First-principles data

[rev-vdW-DF2] adsorbed H atom on Cl-precovered Mo(110), Cl precoverage 7.1 × 10¹⁴ cm⁻², 1.12 nm² cell: d_min(H–Mo), adsorbate H to surface Mo = 1.90 angstrom